We ran DFT (r2SCAN) on a Zn atom (bonded to 4 O; 3.38 Å from the defect) at an O vacancy (charge +2; the missing O was bonded to 2 Ga and 1 Zn; nearest metals Zn at 2.1 Å, Ga at 2.4 Å, Ga at 2.6 Å, Ga at 2.9 Å and Ga at 3.2 Å) in amorphous gallium zinc oxide with an atomic Ga:Zn ratio of 5:1 (remark: such values missed their lab check; a learned potential made the glass) and found that its quadrupole coupling C_Q of ⁶⁷Zn is 42.8 MHz and its field-gradient asymmetry η is 0.75.

We ran LAK on r²SCAN geometries on a Zn atom (bonded to 4 O; to 5 O without the defect; 2.40 Å from the defect) at an O vacancy (charge +2; the missing O was bonded to 1 In, 1 Ga and 2 Zn; nearest metals Zn at 2.2 Å, Ga at 2.3 Å, Zn at 2.4 Å, In at 2.6 Å and Zn at 3.4 Å) in amorphous In-Ga-Zn oxide (In:Ga:Zn = 2:1:3) (remark: such values missed their lab check; a learned potential made the glass) and found that its quadrupole coupling C_Q of ⁶⁷Zn is 36.4 MHz.

We ran LAK on r²SCAN geometries on a Zn atom (bonded to 4 O; 2.57 Å from the defect) at interstitial H (charge -1; as a hydroxyl; nearest metals Zn at 2.5 Å, Zn at 2.6 Å, Ga at 2.7 Å, Zn at 2.7 Å and Ga at 2.7 Å) in amorphous Ga-Zn oxide (Ga:Zn = 1:2) (remark: such values missed their lab check; a learned potential made the glass; metals trap two of the electrons, and in HSE06 such forms are almost never as stable as charge +1; includes a lasting rearrangement of the glass) and found that its quadrupole coupling C_Q of ⁶⁷Zn is -10.4 MHz.

When a Zn atom (bonded to 4 O; 3.03 Å from the defect) (the higher in coupling of 2 such) at an O vacancy (charge 0; the missing O was bonded to 4 Zn; nearest metals Zn at 1.2 Å, Zn at 1.5 Å, Zn at 2.6 Å, Zn at 3.0 Å and Zn at 3.0 Å) in amorphous In-Zn oxide (In:Zn = 1:3) is calculated with DFT (r2SCAN) (remark: such values missed their lab check; a learned potential made the glass; it may ionize in a larger cell; includes a lasting rearrangement of the glass), the quadrupole coupling C_Q of ⁶⁷Zn is 25.0 MHz and the field-gradient asymmetry η is 0.71.

We ran LAK on r²SCAN geometries on a Zn atom (bonded to 4 O; 3.63 Å from the defect) at an O vacancy with one H 2.9 Å away (charge -1; as H on metal; the missing O was bonded to 4 Zn; the metals nearest to the vacant site are Zn at 1.1 Å, Zn at 1.6 Å, Zn at 2.2 Å, Zn at 3.2 Å and Zn at 3.3 Å) in amorphous indium gallium zinc oxide with an atomic ratio of In:Ga:Zn = 1:1:4 (remark: such values missed their lab check; a learned potential made the glass; metals trap two of the electrons, and in HSE06 such forms are almost never as stable as charge +1; includes a lasting rearrangement of the glass) and found that its quadrupole coupling C_Q of ⁶⁷Zn is -20.8 MHz.

We ran DFT (r2SCAN) on a Zn atom (bonded to 4 O at 1.92 to 2.12 Å) in amorphous gallium zinc oxide with an atomic Ga:Zn ratio of 1:5 (undefected host, quenched structure no. 6) (remark: such values missed their lab check; a learned potential made the glass) and found that its quadrupole coupling C_Q of ⁶⁷Zn is 26.6 MHz and its field-gradient asymmetry η is 0.10.

When a Zn atom (bonded to 4 O; 3.90 Å from the defect) at an O vacancy with one H 2.3 Å away (charge -1; as H on metal; the missing O was bonded to 1 Ga and 3 Zn; the metals nearest to the vacant site are Ga at 1.5 Å, Zn at 1.7 Å, Zn at 1.7 Å, Zn at 2.6 Å and In at 3.4 Å) in amorphous indium gallium zinc oxide with an atomic ratio of In:Ga:Zn = 1:3:6 is calculated with DFT (r2SCAN) (remark: such values missed their lab check; a learned potential made the glass; metals trap two of the electrons, and in HSE06 such forms are almost never as stable as charge +1), the quadrupole coupling C_Q of ⁶⁷Zn is 20.4 MHz and the field-gradient asymmetry η is 0.51.

When a Zn atom (bonded to 4 O; 3.36 Å from the defect) at interstitial H (charge +1; as a hydroxyl; nearest metals Ga at 2.4 Å, Zn at 2.6 Å, Ga at 3.2 Å, Zn at 3.4 Å and Zn at 3.6 Å) in amorphous gallium zinc oxide with an atomic Ga:Zn ratio of 1:1 is calculated with HSE06 on r²SCAN geometries (remark: such values missed their lab check; a learned potential made the glass; includes a lasting rearrangement of the glass), the quadrupole coupling C_Q of ⁶⁷Zn is 20.9 MHz.

We ran HSE06 on r²SCAN geometries on a Zn atom (neighbours O at 1.88, 1.89 and 1.92 Å; nearest metal Ga at 3.04 Å; 2.85 Å from the defect) at an O vacancy (charge +2; the missing O was bonded to 1 In and 3 Zn; nearest metals Zn at 2.0 Å, Zn at 2.5 Å, In at 2.5 Å, Zn at 2.9 Å and Zn at 3.2 Å) in underdense amorphous InGaZnO4 of density 4.75 g/cm³ (remark: such values missed their lab check; a learned potential made the glass) and found that its quadrupole coupling C_Q of ⁶⁷Zn is 54.3 MHz and its field-gradient asymmetry η is 0.20.

We ran LAK on r²SCAN geometries on a Zn atom (bonded to 4 O; 3.36 Å from the defect) at an O vacancy holding one H (charge +1; as H on metal; the missing O was bonded to 1 In and 3 Zn; nearest metals Zn at 1.9 Å, Zn at 1.9 Å, In at 2.4 Å, Zn at 2.8 Å and In at 3.0 Å) in amorphous indium zinc oxide with an atomic In:Zn ratio of 1:2 (remark: such values missed their lab check; a learned potential made the glass; includes a lasting rearrangement of the glass) and found that its quadrupole coupling C_Q of ⁶⁷Zn is 9.4 MHz.

When a Zn atom (bonded to 4 O at 1.93 to 2.03 Å) (the lower in coupling of 2 such) in amorphous indium zinc oxide with an atomic In:Zn ratio of 2:1 (undefected host, quenched structure no. 4) is calculated with DFT (r2SCAN) (remark: such values missed their lab check; a learned potential made the glass), the quadrupole coupling C_Q of ⁶⁷Zn is -15.7 MHz and the field-gradient asymmetry η is 0.58.

We ran LAK on r²SCAN geometries on a Zn atom (bonded to 4 O; 3.96 Å from the defect) at an O vacancy (charge +2; the missing O was bonded to 3 In; nearest metals In at 2.2 Å, In at 2.4 Å, In at 2.7 Å, Zn at 2.9 Å and In at 3.4 Å) in amorphous indium zinc oxide with an atomic In:Zn ratio of 5:1 (remark: such values missed their lab check; a learned potential made the glass) and found that its quadrupole coupling C_Q of ⁶⁷Zn is 21.1 MHz.

When a Zn atom (bonded to 4 O; 2.09 Å from the defect) at an O vacancy (charge 0; the missing O was bonded to 1 Ga and 2 Zn; nearest metals Zn at 1.6 Å, Ga at 1.6 Å, Zn at 2.1 Å, Zn at 3.3 Å and Ga at 3.3 Å) in amorphous indium gallium zinc oxide with an atomic ratio of In:Ga:Zn = 1:1:2 is calculated with LAK on r²SCAN geometries (remark: such values missed their lab check; a learned potential made the glass; includes a lasting rearrangement of the glass), the quadrupole coupling C_Q of ⁶⁷Zn is 26.1 MHz.

When a Zn atom (bonded to 5 O at 2.00 to 2.40 Å) in amorphous indium zinc oxide with an atomic In:Zn ratio of 1:5 (undefected host, quenched structure no. 5) is calculated with DFT (r2SCAN) (remark: such values missed their lab check; a learned potential made the glass), the quadrupole coupling C_Q of ⁶⁷Zn is -11.2 MHz and the field-gradient asymmetry η is 0.68.

We ran DFT (r2SCAN) on a Zn atom (bonded to 4 O; 3.69 Å from the defect) at an O vacancy (charge +2; the missing O was bonded to 2 Ga and 2 Zn; nearest metals Ga at 2.1 Å, Zn at 2.2 Å, Ga at 2.4 Å, Ga at 3.5 Å and Zn at 3.5 Å) in amorphous gallium zinc oxide with an atomic Ga:Zn ratio of 2:1 (remark: such values missed their lab check; a learned potential made the glass; includes a lasting rearrangement of the glass) and found that its quadrupole coupling C_Q of ⁶⁷Zn is 14.5 MHz and its field-gradient asymmetry η is 0.43.

We ran LAK on r²SCAN geometries on a Zn atom (bonded to 4 O; to 5 O without the defect; 3.72 Å from the defect) at an O vacancy holding two H (charge 0; as two H on metals; the missing O was bonded to 4 Zn; nearest metals Zn at 1.9 Å, Zn at 1.9 Å, Zn at 1.9 Å, Zn at 2.2 Å and Ga at 3.5 Å) in amorphous indium gallium zinc oxide with an atomic ratio of In:Ga:Zn = 5:1:6 (remark: such values missed their lab check; a learned potential made the glass) and found that its quadrupole coupling C_Q of ⁶⁷Zn is -15.0 MHz.

When a Zn atom (bonded to 4 O; 3.82 Å from the defect) at an O vacancy (charge 0; the missing O was bonded to 2 Ga and 2 Zn; nearest metals Zn at 1.5 Å, Ga at 1.5 Å, Zn at 2.3 Å, Ga at 2.3 Å and Ga at 3.5 Å) in amorphous indium gallium zinc oxide with an atomic ratio of In:Ga:Zn = 1:3:2 is calculated with HSE06 on r²SCAN geometries (remark: such values missed their lab check; a learned potential made the glass), the quadrupole coupling C_Q of ⁶⁷Zn is 39.2 MHz.

When a Zn atom (bonded to 4 O; 4.00 Å from the defect) at interstitial H (charge -1; as H on metal; nearest metals Zn at 1.6 Å, In at 1.9 Å, Ga at 3.4 Å, Zn at 3.5 Å and Zn at 3.5 Å) in amorphous indium gallium zinc oxide with an atomic ratio of In:Ga:Zn = 2:1:2 is calculated with HSE06 on r²SCAN geometries (remark: such values missed their lab check; a learned potential made the glass; usually not the lowest form at this charge), the quadrupole coupling C_Q of ⁶⁷Zn is -18.0 MHz.

When a Zn atom (bonded to 4 O; 3.47 Å from the defect) at an O vacancy holding one H (charge +1; as H on metal; the missing O was bonded to 2 In and 2 Ga; nearest metals Ga at 1.9 Å, Ga at 2.2 Å, In at 2.4 Å, In at 2.4 Å and Zn at 3.5 Å) in amorphous indium gallium zinc oxide with an atomic ratio of In:Ga:Zn = 2:3:1 is calculated with DFT (r2SCAN) (remark: such values missed their lab check; a learned potential made the glass), the quadrupole coupling C_Q of ⁶⁷Zn is 26.2 MHz and the field-gradient asymmetry η is 0.86.